Calculated properties

Crystal  Symmetry  System  Functional  Remark  Result
RuO2 + Br channel of gas-phase RuO2Br dissociation  -  -  PBE0-D3(BJ)//ωB97X-D3(BJ)  not checked against measurements  bond dissociation energy at 0 K 2.87 eV
aqueous-phase conversion of [MoO(OH)4]⁻ to [MoO(OH)5]²⁻ that consumes H2O and liberates H⁺  -  -  r2SCAN-D4/SMD//B3LYP-D4 with no outer waters and a literature proton hydration energy  the same calculation in ωB97M-V/SMD missed its lab check; the method's mean absolute error on like measurements is 4.0 log units  acid dissociation constant (pKa) at 25 °C 23.5
sapphire (alumina)  -  S_{O} defect, spin-polarized, total moment 1 μB at charge state +5 and 0 μB at charge state +4  DD-r2SCAN  it has rearranged away from the named sites; an unsure charge correction; such values missed their lab check  emission linewidth at 0 K for electron capture by the +5 charge state 0.64 eV
aluminum arsenide  -  La_{Al} defect, charge state 0, 1×10²⁰ defects per cm³  HSE06 (partly with r2SCAN force constants) + T-matrix and Boltzmann transport  the same calculation in r2SCAN missed its lab check; from a small supercell, whose images affect the defect strongly  mode-averaged phonon scattering rate at 0.5 THz due solely to defect-induced mass disorder 0.038 ns⁻¹; mode-averaged phonon scattering rate at 1 THz due solely to defect-induced mass disorder 0.86 ns⁻¹; mode-averaged phonon scattering rate at 1.5 THz due solely to defect-induced mass disorder 9.4 ns⁻¹; mode-averaged phonon scattering rate at 2 THz due solely to defect-induced mass disorder 100 ns⁻¹; mode-averaged phonon scattering rate at 3 THz due solely to defect-induced mass disorder 44 ns⁻¹; mode-averaged phonon scattering rate at 4 THz due solely to defect-induced mass disorder 34 ns⁻¹
TaNF* dissociation into TaF* and N* on the N-terminated ε-TaN(10-11) surface  -  -  RPBE//rev-vdW-DF2  this method puts whole depositions too far uphill  ΔE_r (each adsorbed species calculated separately) 0.88 eV
amorphous multicomponent oxide with In, Ga and Zn cations in a mole ratio of 4:1:1  -  In atom (bonded to 5 O; 2.98 Å from the defect) at interstitial H (charge +1; as a hydroxyl; nearest metals In at 2.7 Å, Ga at 2.7 Å, In at 2.7 Å, In at 2.8 Å and In at 2.9 Å)  r2SCAN  not checked against measurements; a learned potential made the glass; without the cell's charged background, about 0.2 eV higher per unit of positive charge; with the core hole its sign may differ  initial-state In 1s core-level binding energy shift relative to the In average in the defect-free film 0.24 eV; initial-state ΔBE(In 1s) vs. the same atom without the defect 0.04 eV
gas-phase protolysis MoOCl4 + (CH3)2NNH2 → MoO(CH3N(CH3)NH)Cl3 + HCl  -  -  CCSD(T)//ωB97X-D3(BJ)  the same calculation in ωB97M-V missed its lab check on transition metals' reaction enthalpies  H(products) − H(reactants) at 298 K -85.8 kJ/mol
gas-phase dissociative electron attachment e⁻ + ZnHMe → ZnH⁻ + CH3  -  -  ωB97M-V//ωB97X-D3(BJ)  not checked against measurements  thermochemical onset at 0 K 2.33 eV
alpha-quartz silica  P3221, trigonal  As_{i} defect  HSE06  a lower state may be missing; a charge may not be stable; this method missed its lab check on levels  ZPL energy for electron capture by the +1 charge state 4.71 eV; relaxation energy for electron capture in charge state +1 1.76 eV; average phonon energy ⟨ħω⟩ for electron trapping at a defect of charge +1 56 meV; classical electron capture barrier ΔE_b (initial charge +1) 1.24 eV; peak photon energy emitted if electron capture by the +1 charge state is radiative 2.95 eV; emission linewidth at 300 K for electron capture by the +1 charge state 0.83 eV
initially bare a-InGaZnO4 with 1.7 HCl adsorbed per nm²  -  lateral cell area of 1.16 nm²  r2SCAN+rVV10  a rebuilt layer, which a real surface needn't reach; one patch of a glass that a learned potential made  Bader charge state (average net charge) of newly added Cl attached to 1 Ga -0.60 e; average Cl–Ga distance for added Cl with 1 bonded Ga neighbours 2.146 angstrom
CoSi2  Fm-3m  fluorite-type structure, under a constant hydrostatic pressure of 4 GPa, in tension along [111], other stresses relaxed, stress and strain counted from the hydrostatic state  r2SCAN  the structure may change to another form before the highest stress  minimum eigenvalue of the acoustic tensor at 17.5% tensile strain 27.5 GPa; minimum eigenvalue of the acoustic tensor at 22.5% tensile strain 28.1 GPa
gas-phase dissociative ionization e⁻ + Zn(EtCp)2 → Zn(EtCp) + EtCp⁺ + 2 e⁻  -  -  PBE0-D3(BJ)//ωB97X-D3(BJ)  not checked against measurements; a ground state's spin is unsure  thermochemical onset at 0 K 10.29 eV